Calculated properties

Task: estimate the DFT-PBEsol result for Si substituting for Mo at the asymmetric 60° grain boundary (-9 3 4)/(-5 -1 20) in C11b MoSi2 (lowest arrangement found, 1.66 antisite atoms per nm²) (remark: not checked against measurements).
Answer: ⟨E_seg⟩ per antisite atom (bulk MoSi₂ substitutional reference, negative if bound) -4.50 eV